Computed values

With r2SCAN, we obtain for a Mg-for-In substitution next to a Sn-for-In substitution (Mg_In–Sn_In) in InP (charge state 0) a Bader partial charge q on one phosphorus atom lying 1.4 Å from the defect center of -1.02 e, a mean net Bader charge of 2 phosphorus atoms located 3.3 Å from the center of the defect (algebraically lower of 2 site types there) of -1.05 e, a mean Bader charge on the 2 P atoms in the higher-valued of 2 groups at 3.3 Å from the defect centre of -0.83 e, a ⟨q_Bader⟩ over 4 In atoms at 3.6 Å from the defect centre of 0.82 e, a q_Bader(P) for one atom 4.4 Å from the defect center (lower of 2 distinct values at this distance) of -1.05 e and a Bader charge of one P atom 4.4 Å from the defect center (higher value of the 2 types at that distance) of -0.82 e.